Calculated properties

Compound, System, Functional, Remark, Result
(111)-oriented bixbyite Y2O3 with a clean surface, "ligand transfer O* + CF4 → O-CF3* + F*, which hands F to a top Y atom (originally bonded to 5 O), 1.94 nm² cell", HSE06-D3(BJ)//r²SCAN+rVV10, not checked against measurements; the ligand ends on another atom, "energy of reaction, separated reactants to product -3.23 eV"
reaction Al(N(CH3)2)2* → Al(N(CH3)2)* + N(CH3)2* on Al/Cu-terminated θ-CuAl2(101), -, RPBE//rev-vdW-DF2, this method puts whole depositions too far uphill, "reaction energy relative to isolated adsorbed species, without coadsorbate interactions -0.19 eV"
elementary step HfBr4(ads) + SiH3(ads) → HfBr3(ads) + SiH3Br(ads) on Si-terminated HfSi(210) (b < c < a axis setting), -, optB88-vdW//rev-vdW-DF2, this method puts whole depositions too far uphill, "reaction energy relative to isolated adsorbed species, without coadsorbate interactions 0.34 eV"
dissociation of adsorbed SiHF2 into adsorbed SiF2 and H on the Si/Ti-terminated Ti5Si3(0001) surface, -, r²SCAN+rVV10//rev-vdW-DF2, "not checked against measurements; run without spin, with rev-vdW-DF2's change with spin added; the program warned about an electronic state", "reaction energy relative to isolated adsorbed species, without coadsorbate interactions -0.79 eV"
sp²-bonded a-BN, "reaction B-N + H2S → B-SH + H-N of one molecule with one B-N bond, lowest found in a search over such bonds", r²SCAN on r²SCAN+rVV10 geometries, the same calculation in r2SCAN+rVV10 missed its lab check on reaction energies; the glass is a bond-switching model, ΔE_r with respect to the isolated gas molecule and the empty glass host (exothermic if < 0) -1.64 eV
amorphous Si3N4 surface with 4.3 F/nm² and 4.3 NH/nm², "etch step (*N)2(*NH)SiF + H2O(g) → (*N)2SiF(OH)···*NH2 (H2O adding across the Si-N back bond (to *NH)), at the Si that starts bonded to F at 1.59, N at 1.69, N at 1.80 and N at 1.84 Å, 1.16 nm² cell", HSE06-D3(BJ)//r²SCAN+rVV10, "not checked against measurements; its edge-sharing tetrahedra may be unusually reactive; one patch of a glass that a learned potential made; one site of one small amorphous model; other bonds change too; the surface is metastable, as it has a lower form", relative energy of the product (separated reactants = 0) -2.40 eV
surface reaction H2O_ads → OH_ads + H_ads on Mo(321) with 6.3 × 10¹⁴ cm⁻² of preadsorbed I, 1.11 nm² cell, rev-vdW-DF2, not checked against measurements, "reaction energy relative to isolated adsorbed species, without coadsorbate interactions -1.18 eV"
HF* → F* + H* on Si-terminated tetragonal MoSi2(112) with 9.7 F/nm² precoverage, 1.24 nm² cell, RPBE//rev-vdW-DF2, not checked against measurements; the surface itself rearranges; may include a further rebuilding of the surface, "reaction energy relative to isolated adsorbed species, without coadsorbate interactions -0.55 eV"
reaction Ti(N(CH3)2)3(Cp)* → Ti(N(CH3)2)3* + (Cp)* on Si-terminated C49-TiSi2(021) (axes a < c < b), -, r²SCAN+rVV10//rev-vdW-DF2, this method puts whole depositions too far uphill, "reaction energy relative to isolated adsorbed species, without coadsorbate interactions -0.73 eV"
reaction Al(EtCp)Cl2* → AlCl2* + (EtCp)* on Al/Ru-terminated RuAl(110), -, RPBE//rev-vdW-DF2, "this method puts whole depositions too far uphill; an adsorbate's ring lies on the surface, and has nearly left its metal", "reaction energy relative to isolated adsorbed species, without coadsorbate interactions -0.28 eV"
dissociation of adsorbed CH2CN into adsorbed CHCN and H on the Hf/N-terminated HfN(100) surface, -, rev-vdW-DF2, not checked against measurements, "reaction energy relative to isolated adsorbed species, without coadsorbate interactions 0.14 eV"
otherwise H-covered InN(0001)-2×2 with N adatoms, "reaction C2H5* + H* → C2H6(g) (recombinative desorption) at an adatom and the nearest rest atom (N-C2H5 and In-H), 1.30 nm² cell", rev-vdW-DF2//r²SCAN+rVV10, not checked against measurements; a structure isn't fully relaxed, reaction energy including product desorption 1.60 eV; energy cost of desorbing the gaseous product from the surface 0.27 eV